sodium nickel fluoride (Na$_{2}$NiF$_{4}$) (P2$_{1}$/c, no. 14), element: Na / r2SCAN meta-GGA / E$_{hull}$ after complete Na extraction: 40 meV per atom
orthorhombic sodium manganese dioxide, element: Na / r2SCAN meta-GGA / E$_{hull}$ after complete Na extraction: 175 meV per atom
sodium vanadium selenide (NaVSe$_{2}$) (R$\bar{3}$m, no. 166), element: Na / r²SCAN+rVV10 / E$_{hull}$ after complete Na extraction: 15 meV per atom
NASICON Na$_{4}$V$_{2}$P$_{3}$O$_{12}$, element: Na / r2SCAN meta-GGA / E$_{hull}$ after complete Na extraction: 26 meV per atom